formula	symmetry	system	theory	remark	result
SiO₂-covered Si(001) (model #3)	-	O atom (bonded to 2 Si at 1.61 to 1.64 Å with an angle of 131°; 3.3 Å from the defect's centre; 1.6 Å into the Si from the interface) at a Si dangling bond (backed by three Si, a model of the Pb1 centre) (charge +1; 1.4 Å into the Si from the interface) in a stack	HSE06 hybrid DFT	one small model of the interface	q_O (IAO, ground state) -0.91 e
monoclinic O₂Zr	P2₁/c, No. 14	H interstitial neighboring a F interstitial, charge 0, C1 symmetry, local vibrational mode: the 2nd highest of 2, a bend or wag of H across its bond to O	HSE06 at r2SCAN's lattice	the structure may be metastable in r2SCAN	harmonic vibrational wavenumber 933 1/cm
gas-phase dissociative ionization e⁻ + Rh(Me-amd) → Rh⁺ + Me-amd + 2 e⁻	-	Me-amd: N,N'-dimethylacetamidinato	B2GP-PLYP-D3(BJ)//ωB97X-D3(BJ)	not checked against measurements; a ground state's spin is unsure; spin-contaminated; an atom's spin-orbit lowering may be too small	thermochemical threshold Eth(0 K) 10.38 eV
Al₃Os₂	I4/mmm, No. 139	Os antisite on the Al site, site of multiplicity 2 and symmetry 4/mmm	r2SCAN + dilute-defect thermodynamics with r2SCAN vibrations	not checked against measurements; uses lower magnetic states in which it wasn't relaxed	lg cd at thermal equilibrium, 400 °C, stoichiometric material, cd per lattice site -10.9; log10 of the equilibrium defect concentration per lattice site at 400 °C with 0.2 at.% excess Al -19.0; log10 of the equilibrium defect concentration per lattice site at 400 °C with 0.2 at.% excess Os -2.7